First-principles data

harmonic transition-state theory on optB88-vdW//rev-vdW-DF2 run on surface reaction NH2NH_ads → NH2N_ads + H_ads on single-crystal Rh(100) (remark: the same calculation in rev-vdW-DF2 missed its lab check on barriers) finished: log10(k1/s⁻¹), forward step, T = 200 °C = 4.6, log10(k1/s⁻¹), forward step, T = 300 °C = 6.3, log10(k1/s⁻¹), forward step, T = 400 °C = 7.5, base-10 logarithm of the per-site reverse rate constant in s⁻¹ at 300 °C and unit coverages = 3.4
r2SCAN molecular dynamics run on restructured model of amorphous Si3N4 containing NH2 and NH, one impact of a neutral 35 eV Ar atom, incident along the normal, aimed at a point 0.1 Å from the middle of the widest gap between the top atoms, on a line that passes 1.87 Å from H 2.1 Å below the top and 0.54 Å from N 3.1 Å below the top, slab at 0 K, depths below the host's highest atom, negative above it (remark: the total energy wasn't well conserved; one trajectory, not a mean; a learned potential made the glass) finished: total kinetic energy of the slab atoms after 293.9 fs = 6.07 eV, total kinetic energy of the slab atoms after 349.9 fs = 5.46 eV
r2SCAN meta-GGA run on hexagonal gallium nitride, Sc(Ga)-V(Ga) pair, charge -3, atom: Sc with 4 N at 1.93 to 2.18 Å, part of the defect finished: Sc Bader charge q (ground state) = 1.85 e
r2SCAN-D4/SMD//B3LYP-D4 run on Ge–Si bond cleavage in GeH3-SiH3 (SiGe cluster model) by OH⁻ and N(CH3)4⁺ in aqueous solution, 3 further explicit waters, etchant at 1 mol/L, its parts already together, direct path with no adduct (remark: this method missed its lab check; the change with temperature is unreliable; ωB97M-V's barriers for Ge and SiGe are far above those from measured etch rates) finished: log10 of the reaction rate per bond in 1/s from the Eyring equation at 80 °C with the preassociated etchant complex at 1 M = -4.6
r2SCAN+rVV10 run on TiO2 (anatase, 16 f.u.) with Gd on 1 of the Ti sites and 1 H in interstitial positions, lowest arrangement found, stress-free, space group Pm, the ideal anatase cell's axes a ≤ b (remark: not checked against measurements) finished: a-axis lattice constant = 3.792 Å, unit-cell dimension b = 3.802 Å, c-axis lattice constant = 9.760 Å, formula-unit volume = 35.18 Å^3, maximum absolute deviation of the lattice angles α, β, γ from 90° = 0.4 deg
HSE06 hybrid DFT run on N on the O sublattice in amorphous HfO2/amorphous SiO2 between TiN(001) electrodes with 1.7 excess O per square nanometre, 7.2 Å from the electrode's outer plane at interface 1 (with the amorphous HfO2), in the amorphous HfO2, at a site bonded to 3 Hf, 8.6×10¹³ per cm² (remark: one site in one model; the charge is unsure) finished: charge state at the electrode Fermi level = -1 e
rev-vdW-DF2 run on reaction Mo((CH3)3CN)2(N(CH3)2)2(g) + 2 SiH2Cl2(g) → MoSi2(s) + 2 CH3C(CH2)CH3(g) + 2 CH3NCH2(g) + 2 H2(g) + N2(g) + 4 HCl(g) (remark: this method missed its lab check, putting depositions too far uphill) finished: electronic energy of reaction = 5.34 eV, reaction free energy at 200 °C with each gas at 1 bar = -0.78 eV, reaction free energy at 300 °C with each gas at 1 bar = -1.88 eV, reaction free energy at 400 °C with each gas at 1 bar = -2.99 eV
r2SCAN+rVV10 run on hydroxylated monoclinic HfO2(-111), with 2.3 terminal OH, 2.3 bridging OH and 2.3 H2O per nm², surface Hf atom (bonded to 6 O, and to N of the adsorbate; 1.9 Å below the adsorbate-free surface's top heavy atom) beside the adsorbed product of the step O-H* + SiH(NMe2)3 → O-SiH(NMe2)2* + HNMe2, coverage 0.76 per nm² (remark: the product may have lower forms) finished: min. Hf-O bond distance = 2.07 Å, distance from Hf to its farthest bonded O neighbor = 2.19 Å, Hf(surface)-N(adsorbate) bond distance = 2.45 Å
LAK on r2SCAN geometries run on amorphous ternary oxide containing indium and gallium in a mole ratio of 1 to 2, Ga atom (bonded to 4 O; 3.87 Å from the defect) at interstitial H (charge -1; as H on metal; nearest metals Ga at 1.6 Å, Ga at 2.0 Å, Ga at 2.9 Å, Ga at 3.0 Å and In at 3.1 Å) (remark: such values missed their lab check; a learned potential made the glass; usually not the lowest form at this charge) finished: NQCC C_Q for Ga-71 = -4.4 MHz
ωB97X-D3(BJ) run on intermediate of the gas-phase addition MoO2(acac)2 + NH3 → Mo(NH2O)(acac)2(OH), singlet, whose only reacting bonds are the old H-N and the new N-O; acac: acetylacetonate finished: molar entropy at 298 K and 1 bar referenced to the isolated reactants = -150.4 J/(mol K), Hirshfeld charge of the first reactant fragment = -0.52 e
r2SCAN with half a core hole run on amorphous ternary oxide containing indium and zinc in a mole ratio of 1 to 3, O atom (neighbours Zn at 1.96 Å (which has 4 O), Zn at 2.05 Å (4 O), Zn at 2.09 Å (4 O), In at 2.16 Å (6 O)), defect-free, quenched sample 6, 1 eV broadening, energy scale calibrated to ZnO's measured peak (remark: not checked against measurements; a learned potential made the glass) finished: oxygen K-edge photoabsorption cross section at peak 1 of 3 = 1.38 Mb, O K-edge XAS peak cross-section (peak 2 of 3) = 0.71 Mb, O K-edge XANES intensity at the top of peak 3 of 3 (as a cross section) = 0.64 Mb
rev-vdW-DF2 run on hydroxylated α-cristobalite SiO2(101) (single silanols, 4.9 OH/nm²), band of the O-H stretch of OH bonded to Si (one mode per cell) at the reacting site after the step Hf-O-H* + TiCl4 → Hf-O-TiCl3* + HCl (earlier: HfCl4 binds at O-H and loses Cl as HCl, then H2O replaces the grafted group's Cl with OH, releasing HCl (three times)), 1.6 nm² cell (remark: such values missed their lab check in r2SCAN+rVV10; the product may have lower forms) finished: harmonic vibrational frequency = 3671 cm⁻¹
LAK on r2SCAN geometries run on amorphous ternary oxide containing indium and gallium in a mole ratio of 1 to 5, Ga atom (bonded to 4 O; 2.87 Å from the defect) at interstitial H (charge -1; as H on metal; nearest metals Ga at 1.5 Å, Ga at 2.3 Å, Ga at 2.9 Å, Ga at 3.3 Å and In at 3.4 Å) (remark: such values missed their lab check; a learned potential made the glass; usually not the lowest form at this charge) finished: NQCC C_Q for Ga-71 = -25.7 MHz
PBEsol ΔSCF on r2SCAN+rVV10 geometries run on clean GaAs(110), O atom (bonded to O, and to As of the surface) of intact adsorbed O2, coverage 0.74 per nm² (remark: not checked against measurements; a bond of the surface opens; less sure, as electrons probably drifted into a level that the hole pulls down) finished: EB(O 1s) − EB(O 1s of O bonded to 2 H in gas-phase H2O) = -3.20 eV
ωB97X-D3(BJ) run on gas-phase proton-transfer reaction AlH(CH3)2 + HBr → AlH(CH3)Br + CH4 finished: length of the newly formed Al–Br bond in the first product = 2.26 Å, MBO of the newly formed Al–Br bond in product 1 = 1.15, Hirshfeld partial charge on the Al atom of the first product = 0.52 e, H-C distance (new bond, second product) = 1.10 Å, Mayer bond order of the new H-C bond in the second product = 1.00
RPBE on r2SCAN geometries run on tetragonal NbAl3 (niobium trialuminide) (I4/mmm), Be diffusion by exchange with a vacancy, on Al's site, paired with a vacancy of Al, rich limits set by the pure elements or spontaneous vacancies, ignoring other compounds (remark: the same calculation in r2SCAN missed its lab check; diffusion in real samples may be far faster) finished: activation energy of diffusion with equilibrium vacancies, Nb-rich = 2.74 eV, activation energy of diffusion with equilibrium vacancies, Al-rich = 3.30 eV
DFT (PBEsol) run on CuInP2S6-type monolayer of CuInP2Se6, at +4% biaxial strain, in a form with the mobile ion in the middle plane, moved towards the other metal, on the polar form's lattice (remark: not checked against measurements) finished: energy difference ΔE vs. the polar structure = 69.92 meV per 10-atom cell
LAK on r2SCAN geometries run on amorphous In-Zn oxide (In:Zn = 1:5), O atom (bonded to 1 In and 3 Zn; 3.75 Å from the defect) at an O vacancy with one H 4.0 Å away (charge -1; as H on metal; the missing O was bonded to 4 Zn; the metals nearest to the vacant site are In at 1.9 Å, Zn at 2.0 Å, Zn at 2.0 Å, Zn at 2.0 Å and In at 3.2 Å) (remark: such values missed their lab check; a learned potential made the glass; it may ionize in a larger cell; metals trap two of the electrons, and in HSE06 such forms are almost never as stable as charge +1) finished: C_Q (e²qQ/h) of ¹⁷O = 2.73 MHz
rev-vdW-DF2 run on CH3CHCH2* → CH3CHCH* + H*, Al/Cu-terminated η2-CuAl(001), axes b < c < a (remark: not checked against measurements) finished: energy change of the surface reaction, each species adsorbed on its own = 0.72 eV
optB88-vdW//rev-vdW-DF2 run on atomic H adsorbed on Al/Ni-terminated NiAl(110) precovered with 3.0 Me-amd per nm², 1.64 nm² cell, Me-amd: N,N'-dimethylacetamidinate (remark: the same calculation in rev-vdW-DF2 missed its lab check on clean surfaces; the clean surface's cell may differ in width) finished: ΔΔE_ads vs. clean surface (positive = weaker binding) = -0.12 eV
RPBE//r2SCAN+rVV10 run on m-HfO2(-111) fluorinated to 18.3 F per nm², reaction Hf(C2H5)* + 3 F* → Hf vacancy + HfF3(C2H5)(g) at a top Hf atom (originally bonded to 6 F; already out on the surface, 6.3 Å from its lattice site), in a rebuilt form of the surface, 1.31 nm² cell (remark: not checked against measurements; the surface has many rebuilt forms, and lower ones may exist; the surface is metastable, as it has a lower form) finished: E_des(etch product) = 0.72 eV
RPBE on rescaled r2SCAN geometries run on WC (P-6m2), free-standing 0.43 nm diameter [0001] nanowire, 4 atoms per repeat, as W2C2 (remark: partly reconstructed from the ideal cut; a lower magnetic state may have been missed; another spin state competes) finished: largest local magnetic moment on any atom = 1.32 Bohr magnetons, algebraically smallest magnetic moment on any atom (largest moment defined as positive) = -0.85 Bohr magnetons, sum of local magnetic moments per 4-atom cell = 0.76 Bohr magnetons
r2SCAN on HSE06 geometries run on α-alumina (R-3c), Ca(Al)-Zn(Al) pair, charge -1, spin 1/2, about C1 symmetry, nucleus: O with 4 Al at 1.85 to 1.98 Å, 2.58 Å from the atom with the most spin (remark: in a test radical the isotropic part was over 25% off the all-electron value) finished: Fermi contact hyperfine coupling a_iso of ¹⁷O = -6.02 MHz, A_dip(¹⁷O) (A∥ = A_iso + 2A_dip) = -6.44 MHz
HSE06 hybrid DFT run on diamond cubic Si (Fd-3m), Al on Si's site next to Ga on Si's site, net spin 0 μB at charge 0 and 1 μB at charge -1 (remark: such values missed their lab check) finished: PL FWHM (0 K, electron capture, initial charge 0) = 0.21 eV, emission FWHM at 0 K for hole capture in charge state -1 = 0.14 eV